r2SCAN+D4 predicts that the neutral zinc self-interstitial (Zn_i) in HgZn4S5 (space group #82) (40-atom simulation cell, with respect to the elemental phases) has a formation energy of 2.45 eV.